Simulation summary

- TiWO5 [#6]: PBEsol (remark: doubtful: it relaxed to a cell whose proportions differ from the given one's by over 8%) volume 12.9 Å³/atom
- Hg2NaAlAs2 [#72]: r²SCAN volume 24.7 Å³/atom